Relaxed structures from a DFT study of an adatom of Cl on free-standing monolayer SnO

They can include metastable forms and reference structures, such as a clean host or a free molecule. Learned potentials proposed many of the starting structures, and made any amorphous part.

A slab (ClO50Sn50, charge +1), relaxed in HSE06:
101
Lattice="18.8887 0 0 0 18.8887 0 0 0 18" pbc="T T F"
Sn 12.991 1.932 6.908
Sn 17.047 2.113 6.908
Sn 13.186 16.788 6.907
Sn 17.213 16.969 6.907
Sn 9.439 1.742 7.042
Sn 2.031 2.053 7.019
Sn 1.973 5.617 7.04
Sn 5.875 5.676 7.037
Sn 9.48 5.746 7.04
Sn 16.862 5.654 7.036
Sn 13.043 5.794 7.012
Sn 1.887 9.237 7.036
Sn 5.662 9.457 7.022
Sn 9.441 9.659 7.034
Sn 1.826 13.149 7.039
Sn 17.16 13.091 7.017
Sn 5.454 13.22 7.037
Sn 13.376 13.225 7.04
Sn 9.379 13.268 7.039
Sn 9.317 16.825 7.017
Sn 1.88 17.144 7.041
Sn 5.789 1.881 7.069
Sn 16.999 9.313 7.066
Sn 13.225 9.555 7.064
Sn 5.546 16.986 7.068
O 0.021 2.112 7.992
O 12.985 3.792 7.998
O 17.213 15.108 7.99
O 11.326 16.779 7.997
O 16.983 0.309 8.1
O 14.81 1.887 8.086
O 9.52 3.694 8.082
O 3.976 5.644 8.112
O 18.815 5.57 8.08
O 9.463 7.755 8.103
O 1.848 11.144 8.103
O 7.37 13.248 8.095
O 11.433 13.309 8.086
O 1.784 15.198 8.085
O 15.4 17.028 8.093
O 13.231 18.608 8.09
O 1.91 0.223 8.198
O 11.323 1.675 8.247
O 3.916 1.994 8.214
O 5.897 3.784 8.208
O 14.883 5.675 8.178
O 5.829 7.573 8.185
O 13.104 7.675 8.207
O 0.003 9.209 8.218
O 3.775 9.29 8.19
O 15.113 9.428 8.244
O 7.55 9.623 8.185
O 11.329 9.67 8.212
O 17.107 11.196 8.198
O 5.496 11.34 8.198
O 15.338 13.205 8.207
O 5.436 15.094 8.227
O 13.445 15.119 8.241
O 7.429 16.872 8.204
O 18.878 17.224 8.245
O 9.423 18.656 8.194
O 5.668 18.873 8.242
O 7.658 1.772 8.281
O 16.79 3.774 8.251
O 1.999 3.855 8.335
O 7.746 5.708 8.319
O 11.237 5.766 8.333
O 1.926 7.357 8.31
O 16.895 7.433 8.272
O 13.34 11.432 8.264
O 9.419 11.535 8.316
O 0.065 13.127 8.337
O 3.564 13.19 8.307
O 9.358 15.024 8.336
O 3.666 17.098 8.27
Sn 15.106 0.014 8.784
Sn 0.021 0.226 9.312
Sn 0.001 3.824 9.342
Sn 11.272 3.772 9.342
Sn 14.886 3.799 9.305
Sn 0.036 15.124 9.342
Sn 11.352 15.062 9.342
Sn 15.333 15.098 9.311
Sn 11.309 18.667 9.31
Sn 3.788 0.101 9.402
Sn 3.958 3.843 9.389
Sn 7.71 3.755 9.39
Sn 18.868 7.387 9.388
Sn 3.889 7.468 9.368
Sn 14.999 7.548 9.396
Sn 7.646 7.678 9.367
Sn 11.261 7.727 9.385
Sn 0.057 11.159 9.386
Sn 3.671 11.229 9.368
Sn 15.223 11.316 9.4
Sn 7.447 11.436 9.368
Sn 11.366 11.491 9.388
Sn 7.389 15.035 9.387
Sn 3.607 15.131 9.391
Sn 7.547 18.765 9.401
Cl 15.099 0.017 11.093

A slab (ClO50Sn50, net moment 1 μB), relaxed in HSE06:
101
Lattice="18.8887 0 0 0 18.8887 0 0 0 18" pbc="T T F"
Sn 9.549 1.779 6.832
Sn 2.025 5.517 6.825
Sn 5.811 5.555 6.832
Sn 2.023 9.345 6.81
Sn 17.105 9.34 6.829
Sn 5.622 9.515 6.846
Sn 13.333 13.083 6.832
Sn 9.373 13.273 6.847
Sn 9.54 16.867 6.811
Sn 13.377 16.865 6.828
Sn 5.765 1.749 6.887
Sn 13.156 1.958 6.87
Sn 9.384 5.747 6.853
Sn 16.926 5.734 6.867
Sn 13.005 5.879 6.858
Sn 13.137 9.509 6.851
Sn 9.261 9.63 6.859
Sn 17.142 13.122 6.887
Sn 1.845 13.332 6.947
Sn 5.469 13.419 6.913
Sn 5.55 17.045 6.948
Sn 1.854 1.852 6.981
Sn 17.04 17.036 6.985
Sn 16.78 2.108 7.176
Sn 1.703 17.186 7.188
O 16.631 0.185 7.792
O 18.705 2.265 7.784
O 9.5 3.736 7.883
O 13.021 3.967 7.936
O 0.043 5.596 7.888
O 14.916 5.867 7.935
O 5.732 7.51 7.885
O 9.273 7.73 7.945
O 15.146 9.391 7.881
O 11.158 9.62 7.948
O 1.96 11.276 7.888
O 11.378 13.164 7.885
O 7.605 16.929 7.887
O 13.298 18.843 7.893
O 7.744 1.723 8.025
O 3.873 1.832 8.009
O 5.859 3.622 8.01
O 3.964 5.501 7.969
O 2.056 7.366 7.962
O 0.179 9.266 7.961
O 17.164 11.143 8.024
O 5.501 11.49 7.961
O 15.269 13.031 8.008
O 7.398 13.392 7.961
O 13.391 14.928 7.973
O 17.062 15.014 8.009
O 11.524 16.833 7.958
O 9.619 18.706 7.967
O 11.385 1.833 8.098
O 1.986 3.718 8.14
O 7.62 5.628 8.119
O 11.149 5.846 8.116
O 17.048 7.505 8.097
O 13.038 7.74 8.11
O 3.83 9.378 8.087
O 7.39 9.611 8.101
O 13.259 11.275 8.118
O 9.278 11.503 8.099
O 9.508 15.065 8.09
O 15.177 16.902 8.145
O 14.911 2.128 8.187
O 16.758 3.979 8.182
O 0.063 13.122 8.158
O 3.616 13.373 8.182
O 1.709 15.266 8.193
O 5.511 15.272 8.181
O 3.618 17.18 8.197
O 5.761 18.828 8.158
O 1.734 0.235 8.454
O 18.658 17.154 8.456
Sn 0.135 7.442 9.134
Sn 3.896 7.436 9.137
Sn 11.452 14.997 9.138
Sn 11.447 18.75 9.137
Sn 3.936 3.686 9.194
Sn 7.685 3.67 9.172
Sn 11.242 3.84 9.171
Sn 0.016 3.86 9.167
Sn 14.835 4.054 9.231
Sn 7.488 7.617 9.177
Sn 15.043 7.648 9.168
Sn 11.136 7.753 9.197
Sn 0.133 11.18 9.17
Sn 15.217 11.205 9.171
Sn 3.715 11.36 9.191
Sn 11.27 11.407 9.177
Sn 7.38 11.51 9.195
Sn 15.207 14.952 9.195
Sn 7.525 15.176 9.191
Sn 7.702 18.755 9.171
Sn 15.033 18.872 9.173
Sn 3.83 0.098 9.396
Sn 18.794 15.055 9.396
Sn 3.64 15.246 9.381
Sn 0.045 18.845 9.732
Cl 1.496 17.391 11.19

A slab (ClO50Sn50, net moment 1 μB), relaxed in HSE06:
101
Lattice="18.8887 0 0 0 18.8887 0 0 0 18" pbc="T T F"
Sn 2.005 1.848 6.881
Sn 5.792 1.787 6.883
Sn 9.395 1.871 6.886
Sn 13.025 2.013 6.859
Sn 16.968 1.998 6.861
Sn 2.031 5.567 6.868
Sn 17.042 5.575 6.862
Sn 5.698 5.716 6.884
Sn 13.099 5.733 6.875
Sn 9.312 5.813 6.886
Sn 17.094 9.304 6.88
Sn 1.855 9.436 6.891
Sn 13.296 9.379 6.876
Sn 5.538 9.599 6.893
Sn 9.39 9.568 6.88
Sn 13.382 13.133 6.879
Sn 9.52 13.162 6.881
Sn 17.009 13.244 6.923
Sn 1.708 13.34 6.929
Sn 5.547 13.28 6.902
Sn 5.697 16.887 6.887
Sn 9.526 16.853 6.879
Sn 13.213 16.994 6.87
Sn 1.804 17.087 6.925
Sn 16.931 17.141 6.94
O 0.038 1.937 7.915
O 14.944 2.048 7.92
O 5.786 3.737 7.945
O 9.326 3.862 7.943
O 15.057 5.63 7.928
O 7.537 13.216 7.926
O 13.096 0.087 7.957
O 3.959 1.789 8.044
O 0.129 5.518 7.958
O 11.159 5.815 8.04
O 1.967 7.463 7.984
O 5.601 7.695 7.985
O 15.236 9.286 8.029
O 11.353 9.48 7.956
O 7.434 9.643 7.999
O 17.074 11.235 7.951
O 1.74 11.392 7.99
O 11.511 13.116 7.998
O 3.574 13.343 8.047
O 13.343 15.068 7.961
O 16.92 15.249 8.021
O 7.65 16.814 8.011
O 3.755 16.978 7.984
O 5.786 18.728 8.044
O 9.481 18.764 7.967
O 1.938 0.04 8.126
O 16.869 0.228 8.129
O 7.618 1.793 8.15
O 11.183 1.945 8.127
O 2.07 3.678 8.078
O 16.986 3.775 8.136
O 13.013 3.894 8.059
O 3.902 5.626 8.106
O 7.488 5.8 8.147
O 17.095 7.369 8.069
O 13.198 7.549 8.115
O 9.316 7.749 8.064
O 0.043 9.315 8.123
O 3.662 9.535 8.114
O 13.387 11.214 8.054
O 5.496 11.482 8.123
O 15.22 13.154 8.146
O 9.572 14.959 8.097
O 1.707 15.259 8.113
O 11.405 16.905 8.088
O 15.022 17.16 8.128
O 18.759 17.205 8.109
O 9.473 11.376 8.152
O 18.765 13.306 8.206
O 5.62 15.072 8.16
Sn 15.001 0.142 9.087
Sn 0.088 3.727 9.187
Sn 3.934 3.705 9.207
Sn 7.552 3.799 9.209
Sn 15.003 3.837 9.178
Sn 11.163 3.886 9.208
Sn 0.093 7.402 9.197
Sn 15.151 7.451 9.198
Sn 3.78 7.575 9.21
Sn 7.453 7.73 9.213
Sn 11.256 7.658 9.207
Sn 15.233 11.215 9.209
Sn 11.435 11.294 9.203
Sn 18.846 11.301 9.231
Sn 3.611 11.438 9.231
Sn 7.49 11.435 9.213
Sn 7.598 15.009 9.212
Sn 11.464 15.002 9.201
Sn 3.672 15.171 9.239
Sn 7.636 18.74 9.206
Sn 3.862 18.827 9.213
Sn 11.287 18.869 9.203
Sn 18.863 0.148 9.27
Sn 15.114 15.132 9.263
Sn 18.757 15.252 9.289
Cl 16.054 17.993 11.141

A slab (ClO50Sn50, net moment 1 μB), relaxed in HSE06:
101
Lattice="18.8887 0 0 0 18.8887 0 0 0 18" pbc="T T F"
Sn 9.485 1.809 6.902
Sn 5.835 1.858 6.889
Sn 13.088 1.853 6.903
Sn 1.987 1.976 6.87
Sn 16.857 1.964 6.886
Sn 1.951 5.566 6.87
Sn 16.905 5.601 6.885
Sn 5.813 5.676 6.877
Sn 13.102 5.735 6.897
Sn 9.471 5.776 6.9
Sn 1.884 9.308 6.889
Sn 17.056 9.331 6.88
Sn 5.602 9.477 6.9
Sn 13.274 9.517 6.888
Sn 9.418 9.61 6.901
Sn 1.836 13.249 6.934
Sn 9.405 13.211 6.914
Sn 13.372 13.203 6.89
Sn 17.132 13.217 6.883
Sn 5.481 13.251 6.946
Sn 9.443 16.824 6.9
Sn 13.26 16.915 6.894
Sn 5.619 16.976 6.94
Sn 17.012 17.098 6.899
Sn 1.894 17.124 6.962
O 18.853 2.009 7.88
O 9.492 3.797 7.94
O 18.865 5.535 7.94
O 11.422 13.2 7.943
O 3.937 1.935 7.974
O 5.879 3.77 8.02
O 13.048 3.801 7.993
O 3.922 5.595 7.98
O 14.961 5.669 8.041
O 5.721 7.574 8.035
O 9.442 7.753 8.033
O 15.191 9.41 8.042
O 7.487 9.581 8.037
O 11.356 9.618 8.002
O 1.839 11.241 7.96
O 17.128 11.243 7.971
O 7.404 13.228 8.005
O 17.106 15.194 7.968
O 11.367 16.813 8.029
O 7.535 16.855 8.043
O 9.473 18.703 8.007
O 13.155 18.795 8.034
O 16.934 0.139 8.098
O 7.701 1.817 8.141
O 14.928 1.906 8.065
O 1.98 3.758 8.137
O 16.846 3.772 8.128
O 7.67 5.751 8.124
O 1.923 7.369 8.071
O 16.978 7.425 8.077
O 13.175 7.66 8.053
O 0.034 9.261 8.085
O 3.721 9.345 8.091
O 5.487 11.357 8.086
O 13.374 11.371 8.105
O 15.318 13.207 8.073
O 13.369 15.039 8.091
O 5.506 15.118 8.138
O 1.811 15.241 8.053
O 15.16 17.028 8.069
O 3.725 17.121 8.149
O 18.869 17.216 8.119
O 5.775 18.86 8.059
O 1.898 0.21 8.15
O 11.27 1.8 8.169
O 11.266 5.795 8.152
O 9.403 11.442 8.181
O 0.036 13.213 8.167
O 3.597 13.247 8.193
O 9.43 14.978 8.174
Sn 0.008 0.166 9.109
Sn 15.027 0.019 9.236
Sn 3.938 3.767 9.192
Sn 7.685 3.786 9.22
Sn 11.264 3.8 9.227
Sn 14.939 3.795 9.222
Sn 18.864 3.763 9.189
Sn 0.008 7.39 9.207
Sn 3.825 7.458 9.207
Sn 15.076 7.545 9.217
Sn 7.576 7.666 9.221
Sn 11.309 7.717 9.224
Sn 0.033 11.237 9.209
Sn 3.65 11.283 9.247
Sn 15.263 11.307 9.212
Sn 7.445 11.399 9.24
Sn 11.396 11.412 9.22
Sn 11.401 15.001 9.223
Sn 15.245 15.109 9.215
Sn 11.309 18.742 9.223
Sn 7.622 18.781 9.226
Sn 3.853 0.102 9.286
Sn 7.476 15.044 9.254
Sn 3.658 15.179 9.311
Sn 18.883 15.185 9.278
Cl 1.073 17.946 11.13

A slab (ClO50Sn50, charge -1), relaxed in HSE06:
101
Lattice="18.8887 0 0 0 18.8887 0 0 0 18" pbc="T T F"
Sn 17.125 5.795 6.846
Sn 13.15 9.414 6.848
Sn 17.122 9.611 6.842
Sn 13.052 13.06 6.798
Sn 9.392 13.168 6.847
Sn 5.774 17.149 6.843
Sn 9.602 17.134 6.843
Sn 1.685 1.708 6.941
Sn 5.606 1.856 6.87
Sn 9.574 2.035 6.861
Sn 13.369 1.988 6.922
Sn 5.492 5.49 6.877
Sn 1.842 5.614 6.87
Sn 9.383 5.617 6.873
Sn 13.33 5.795 6.861
Sn 9.239 9.256 6.852
Sn 5.613 9.384 6.872
Sn 2.036 9.571 6.857
Sn 5.776 13.345 6.86
Sn 1.988 13.373 6.918
Sn 16.951 1.796 6.976
Sn 16.929 13.25 6.961
Sn 13.248 16.929 6.964
Sn 1.78 16.97 6.973
Sn 16.816 16.819 7.178
O 14.951 12.9 7.742
O 12.894 14.953 7.751
O 7.605 1.97 7.902
O 17.072 3.859 7.921
O 11.374 5.737 7.914
O 1.966 7.606 7.906
O 11.136 9.262 7.907
O 15.165 9.525 7.881
O 9.237 11.157 7.904
O 5.725 11.381 7.904
O 9.508 15.182 7.886
O 3.837 17.099 7.919
O 13.297 0.11 8.033
O 9.605 0.199 7.999
O 3.619 1.742 7.976
O 11.493 2.086 8.035
O 1.721 3.637 7.985
O 7.389 5.499 7.956
O 15.285 5.865 7.993
O 5.501 7.384 7.956
O 17.171 7.753 7.992
O 0.196 9.607 7.989
O 2.09 11.49 8.026
O 0.116 13.295 8.031
O 5.84 15.308 7.987
O 7.735 17.189 7.983
O 5.732 0.078 8.113
O 5.505 3.622 8.122
O 9.492 3.85 8.14
O 13.387 3.981 8.054
O 3.618 5.505 8.112
O 0.057 5.749 8.108
O 9.263 7.384 8.115
O 13.268 7.628 8.109
O 7.373 9.272 8.123
O 3.85 9.486 8.141
O 13.008 11.136 8.123
O 17.114 11.402 8.117
O 11.114 13.023 8.117
O 7.604 13.29 8.109
O 3.971 13.396 8.063
O 11.397 17.116 8.116
O 18.725 1.757 8.209
O 15.183 2.006 8.188
O 2 15.195 8.173
O 18.737 16.836 8.2
O 1.734 18.749 8.204
O 16.827 18.745 8.193
O 16.855 14.894 8.427
O 14.898 16.851 8.427
Sn 15.231 7.718 9.148
Sn 15.024 11.327 9.124
Sn 11.313 15.032 9.126
Sn 7.695 15.252 9.145
Sn 7.686 0.13 9.156
Sn 11.44 0.127 9.202
Sn 3.605 3.616 9.208
Sn 7.507 3.722 9.19
Sn 18.824 3.772 9.212
Sn 11.449 3.917 9.194
Sn 15.241 3.948 9.196
Sn 7.374 7.377 9.199
Sn 3.721 7.504 9.188
Sn 11.276 7.518 9.169
Sn 0.12 7.698 9.156
Sn 11.13 11.151 9.174
Sn 7.498 11.291 9.168
Sn 0.129 11.441 9.197
Sn 3.912 11.45 9.191
Sn 3.931 15.259 9.193
Sn 3.752 18.848 9.209
Sn 15.017 0.027 9.401
Sn 0.027 15.02 9.399
Sn 18.738 18.754 9.389
Sn 15.105 15.102 9.644
Cl 16.559 16.548 11.202

A slab (ClO50Sn50, charge -1), relaxed in HSE06:
101
Lattice="18.8887 0 0 0 18.8887 0 0 0 18" pbc="T T F"
Sn 13.189 1.951 6.849
Sn 16.838 2.053 6.804
Sn 2.019 5.502 6.845
Sn 2.032 9.323 6.84
Sn 9.568 16.864 6.839
Sn 13.39 16.87 6.841
Sn 5.764 1.737 6.916
Sn 9.568 1.77 6.858
Sn 5.814 5.532 6.857
Sn 9.395 5.722 6.87
Sn 16.941 5.707 6.851
Sn 13.029 5.859 6.853
Sn 17.116 9.323 6.859
Sn 5.632 9.496 6.863
Sn 13.161 9.492 6.87
Sn 9.27 9.614 6.871
Sn 13.35 13.072 6.855
Sn 17.15 13.117 6.915
Sn 9.391 13.261 6.862
Sn 5.48 13.414 6.93
Sn 1.816 1.858 6.966
Sn 1.853 13.317 6.965
Sn 5.569 17.038 6.966
Sn 17.029 17.066 6.961
Sn 1.708 17.178 7.174
O 16.676 0.154 7.745
O 18.73 2.209 7.761
O 9.512 3.728 7.908
O 13.033 3.962 7.907
O 0.067 5.595 7.887
O 14.927 5.86 7.908
O 5.749 7.5 7.899
O 15.155 9.378 7.907
O 1.981 11.259 7.914
O 11.383 13.141 7.901
O 7.629 16.915 7.911
O 13.302 18.825 7.884
O 3.889 1.811 8.03
O 5.865 3.614 8.031
O 3.977 5.501 7.995
O 2.074 7.367 7.987
O 9.279 7.717 7.951
O 0.189 9.257 7.984
O 11.164 9.606 7.953
O 5.516 11.482 7.969
O 15.269 13.017 8.024
O 7.411 13.38 7.972
O 13.385 14.91 7.99
O 17.076 14.99 8.029
O 11.527 16.82 7.984
O 9.634 18.702 7.989
O 7.755 1.716 8.052
O 11.4 1.829 8.107
O 14.911 2.095 8.124
O 2.004 3.709 8.119
O 16.799 3.988 8.126
O 7.63 5.615 8.137
O 11.159 5.839 8.117
O 17.059 7.496 8.111
O 13.046 7.729 8.118
O 3.853 9.368 8.105
O 7.401 9.6 8.113
O 17.17 11.132 8.058
O 13.264 11.257 8.137
O 9.284 11.488 8.106
O 9.522 15.045 8.102
O 15.181 16.879 8.118
O 0.083 13.102 8.172
O 3.631 13.363 8.194
O 1.723 15.253 8.188
O 5.527 15.262 8.196
O 3.631 17.164 8.19
O 5.78 18.808 8.176
O 1.741 0.209 8.426
O 18.675 17.141 8.424
Sn 15.103 0.079 9.126
Sn 18.809 3.792 9.132
Sn 0.135 7.407 9.147
Sn 11.489 18.756 9.145
Sn 3.907 3.666 9.2
Sn 7.694 3.655 9.19
Sn 11.289 3.823 9.168
Sn 14.922 3.97 9.177
Sn 3.908 7.418 9.154
Sn 7.501 7.6 9.185
Sn 15.063 7.603 9.169
Sn 11.153 7.732 9.197
Sn 0.144 11.169 9.189
Sn 15.227 11.194 9.189
Sn 3.732 11.348 9.202
Sn 11.282 11.387 9.184
Sn 7.391 11.499 9.2
Sn 11.472 14.985 9.151
Sn 15.22 14.976 9.196
Sn 7.543 15.164 9.201
Sn 7.718 18.747 9.188
Sn 3.806 0.086 9.397
Sn 18.801 15.077 9.394
Sn 3.639 15.249 9.38
Sn 18.884 -0.001 9.645
Cl 1.45 17.432 11.196

A slab (ClO50Sn50, charge -2, net moment 1 μB), relaxed in HSE06:
101
Lattice="18.8887 0 0 0 18.8887 0 0 0 18" pbc="T T F"
Sn 13.17 1.961 6.845
Sn 16.825 2.062 6.801
Sn 2.009 5.513 6.841
Sn 16.926 5.715 6.844
Sn 13.017 5.871 6.847
Sn 2.016 9.336 6.842
Sn 9.552 16.87 6.842
Sn 13.374 16.88 6.841
Sn 5.759 1.749 6.917
Sn 9.554 1.783 6.857
Sn 5.805 5.55 6.854
Sn 9.385 5.739 6.866
Sn 17.106 9.334 6.857
Sn 5.617 9.51 6.864
Sn 13.152 9.505 6.866
Sn 9.262 9.628 6.869
Sn 13.341 13.086 6.854
Sn 17.14 13.133 6.916
Sn 9.379 13.27 6.865
Sn 5.465 13.421 6.938
Sn 1.813 1.872 6.961
Sn 1.841 13.332 6.974
Sn 5.558 17.047 6.973
Sn 17.018 17.08 6.963
Sn 1.7 17.189 7.176
O 18.724 2.22 7.747
O 16.671 0.168 7.756
O 9.499 3.741 7.905
O 13.02 3.971 7.903
O 0.053 5.6 7.88
O 14.918 5.867 7.903
O 5.735 7.516 7.899
O 15.149 9.39 7.906
O 11.159 9.621 7.95
O 1.963 11.274 7.916
O 11.375 13.154 7.898
O 7.615 16.923 7.917
O 13.284 18.833 7.881
O 3.882 1.824 8.027
O 5.857 3.628 8.025
O 3.966 5.514 7.99
O 2.059 7.374 7.983
O 9.27 7.733 7.95
O 0.177 9.268 7.99
O 5.498 11.491 7.977
O 15.264 13.035 8.027
O 7.395 13.387 7.975
O 13.376 14.924 7.992
O 17.066 15.012 8.026
O 11.512 16.827 7.982
O 9.62 18.711 7.987
O 7.743 1.727 8.054
O 11.384 1.839 8.105
O 14.894 2.101 8.116
O 1.996 3.72 8.115
O 16.785 3.988 8.114
O 7.618 5.632 8.135
O 11.148 5.851 8.113
O 17.049 7.502 8.103
O 13.039 7.74 8.112
O 3.833 9.38 8.106
O 7.389 9.615 8.11
O 17.162 11.147 8.051
O 13.261 11.273 8.134
O 9.275 11.501 8.112
O 9.507 15.052 8.108
O 15.168 16.896 8.114
O 0.069 13.121 8.179
O 3.616 13.374 8.204
O 1.713 15.268 8.195
O 5.513 15.271 8.202
O 3.622 17.176 8.195
O 5.77 18.819 8.178
O 1.735 0.222 8.421
O 18.668 17.156 8.422
Sn 15.085 0.091 9.125
Sn 18.797 3.8 9.122
Sn 0.12 7.413 9.144
Sn 11.473 18.766 9.144
Sn 3.9 3.681 9.196
Sn 7.684 3.673 9.188
Sn 11.275 3.838 9.166
Sn 14.908 3.978 9.171
Sn 3.894 7.429 9.152
Sn 7.492 7.616 9.185
Sn 15.051 7.612 9.165
Sn 11.145 7.745 9.195
Sn 0.129 11.181 9.191
Sn 15.218 11.206 9.188
Sn 3.716 11.357 9.208
Sn 11.275 11.398 9.184
Sn 7.381 11.507 9.204
Sn 11.46 14.994 9.152
Sn 15.209 14.992 9.196
Sn 7.531 15.17 9.207
Sn 7.708 18.759 9.191
Sn 3.798 0.102 9.397
Sn 18.787 15.092 9.397
Sn 3.628 15.262 9.388
Sn 18.874 0.018 9.637
Cl 1.439 17.451 11.199

A slab (ClO50Sn50, charge -2, net moment 1 μB), relaxed in HSE06:
101
Lattice="18.8887 0 0 0 18.8887 0 0 0 18" pbc="T T F"
Sn 16.8 16.929 6.84
Sn 1.879 17.007 6.843
Sn 5.64 1.942 6.886
Sn 9.551 2.098 6.888
Sn 5.439 5.59 6.931
Sn 9.453 5.736 6.911
Sn 9.349 9.246 6.903
Sn 5.53 9.391 6.908
Sn 13.294 9.395 6.925
Sn 1.898 9.575 6.925
Sn 17.125 9.575 6.921
Sn 9.391 13.052 6.902
Sn 13.041 13.058 6.871
Sn 5.803 13.222 6.882
Sn 16.972 13.337 6.887
Sn 1.969 13.427 6.891
Sn 13.055 16.977 6.893
Sn 5.87 17.082 6.904
Sn 9.493 17.072 6.904
Sn 13.335 2.012 6.991
Sn 1.779 5.547 6.989
Sn 13.444 5.747 6.994
Sn 1.715 1.669 7.066
Sn 17.115 5.574 7.078
Sn 17.014 1.716 7.202
O 18.802 16.624 7.498
O 7.402 5.664 7.94
O 14.948 13.147 7.913
O 12.932 14.923 7.936
O 9.446 15.051 7.902
O 5.861 0.138 8.023
O 13.111 0.063 7.953
O 9.537 0.189 7.957
O 3.726 1.788 8.019
O 7.649 2.093 7.97
O 11.447 5.807 7.974
O 5.425 7.476 8.049
O 1.864 7.628 7.979
O 17.149 7.682 8.034
O 7.389 9.257 8.031
O 11.309 9.274 7.95
O 15.247 9.557 8.033
O 9.338 11.054 8.046
O 5.685 11.306 8.018
O 1.956 11.557 8.041
O 3.945 13.329 7.992
O 0.047 13.428 7.976
O 5.937 15.111 7.972
O 16.656 18.672 8.027
O 11.402 2.11 8.102
O 1.777 3.614 8.097
O 5.547 3.745 8.134
O 9.501 3.985 8.13
O 0.089 9.645 8.128
O 13.139 11.2 8.131
O 17.067 11.516 8.088
O 11.151 12.982 8.13
O 2.085 15.245 8.128
O 14.757 16.815 8.11
O 4.115 17.022 8.071
O 13.336 3.935 8.154
O 3.583 5.568 8.198
O 15.297 5.761 8.232
O 9.36 7.471 8.218
O 13.401 7.63 8.197
O 3.713 9.535 8.15
O 7.643 13.093 8.169
O 16.776 15.084 8.161
O 11.255 17.018 8.186
O 7.725 17.105 8.165
O 1.962 18.67 8.181
O 15.08 1.92 8.309
O 17.071 3.743 8.329
O 0.045 5.703 8.254
O 18.838 1.683 8.444
Sn 18.839 15.319 9.117
Sn 11.354 0.123 9.202
Sn 7.677 0.18 9.182
Sn 7.52 3.859 9.194
Sn 11.425 3.951 9.245
Sn 7.382 7.448 9.214
Sn 3.628 7.543 9.249
Sn 11.387 7.543 9.241
Sn 0.066 7.652 9.247
Sn 11.238 11.123 9.223
Sn 7.505 11.177 9.225
Sn 15.121 11.392 9.194
Sn 3.811 11.468 9.204
Sn 0.066 11.578 9.21
Sn 11.218 15.012 9.193
Sn 14.875 15 9.188
Sn 7.678 15.104 9.208
Sn 3.968 15.197 9.19
Sn 3.845 18.843 9.238
Sn 3.636 3.621 9.277
Sn 15.306 7.668 9.278
Sn 15.001 18.757 9.311
Sn 0.023 3.646 9.515
Sn 15.197 3.775 9.457
Sn 0.328 0.218 10.019
Cl 17.15 1.56 11.16

A slab (ClO50Sn50, charge +1), relaxed in rev-vdW-DF2:
101
Lattice="19.0771 0 0 0 19.0771 0 0 0 18" pbc="T T F"
Sn 13.124 1.939 6.901
Sn 17.196 2.147 6.902
Sn 13.33 16.936 6.9
Sn 17.4 17.138 6.902
Sn 2.029 2.081 7.048
Sn 13.18 5.852 7.05
Sn 5.726 9.541 7.04
Sn 9.416 17.002 7.047
Sn 9.53 1.752 7.068
Sn 5.848 1.9 7.106
Sn 1.982 5.671 7.066
Sn 5.937 5.716 7.061
Sn 17.016 5.739 7.071
Sn 9.59 5.793 7.065
Sn 1.908 9.327 7.063
Sn 17.166 9.41 7.108
Sn 13.351 9.667 7.107
Sn 9.538 9.753 7.062
Sn 17.338 13.222 7.051
Sn 1.853 13.282 7.065
Sn 13.507 13.342 7.07
Sn 5.51 13.364 7.061
Sn 9.466 13.413 7.064
Sn 5.592 17.176 7.105
Sn 1.911 17.322 7.068
O 17.164 0.239 8.045
O 15.028 1.907 8.05
O 19.064 2.125 8.04
O 13.143 3.808 8.039
O 17.378 15.268 8.038
O 11.462 16.959 8.036
O 13.363 18.844 8.042
O 9.621 3.728 8.113
O 18.995 5.645 8.112
O 4.008 5.685 8.145
O 9.571 7.818 8.141
O 1.874 11.257 8.145
O 7.441 13.399 8.142
O 11.529 13.44 8.112
O 1.82 15.344 8.112
O 15.5 17.175 8.053
O 3.941 2.023 8.244
O 5.885 7.632 8.221
O 13.231 7.763 8.249
O 3.822 9.382 8.227
O 7.628 9.7 8.23
O 5.566 11.451 8.223
O 7.501 17.057 8.24
O 5.718 -0.001 8.308
O 1.914 0.236 8.25
O 11.439 1.699 8.274
O 7.742 1.788 8.339
O 5.957 3.815 8.268
O 16.958 3.833 8.276
O 15.024 5.743 8.254
O 17.055 7.523 8.349
O 0.01 9.303 8.267
O 15.257 9.538 8.3
O 11.433 9.775 8.271
O 17.285 11.311 8.251
O 13.464 11.557 8.346
O 15.496 13.335 8.258
O 13.567 15.25 8.275
O 5.486 15.262 8.27
O 3.696 17.286 8.341
O 0.006 17.377 8.278
O 9.529 18.842 8.257
O 1.992 3.891 8.386
O 7.83 5.757 8.356
O 11.369 5.807 8.386
O 1.952 7.432 8.356
O 9.496 11.653 8.352
O 0.071 13.265 8.386
O 3.615 13.319 8.354
O 9.455 15.194 8.386
Sn 15.263 0.003 8.759
Sn 0.001 0.225 9.354
Sn 11.397 3.784 9.395
Sn 15.037 3.826 9.356
Sn 3.985 3.881 9.449
Sn 19.046 3.869 9.395
Sn 3.935 7.534 9.422
Sn 7.727 7.744 9.422
Sn 11.372 7.801 9.45
Sn 3.722 11.335 9.422
Sn 7.516 11.55 9.422
Sn 7.461 15.201 9.448
Sn 11.478 15.215 9.394
Sn 0.046 15.29 9.395
Sn 15.485 15.254 9.357
Sn 11.446 18.855 9.354
Sn 3.814 0.122 9.475
Sn 7.799 3.791 9.455
Sn 19.062 7.464 9.456
Sn 15.136 7.639 9.477
Sn 0.069 11.274 9.45
Sn 15.38 11.437 9.478
Sn 11.46 11.618 9.456
Sn 3.643 15.284 9.455
Sn 7.626 18.954 9.476
Cl 15.259 0.005 11.1
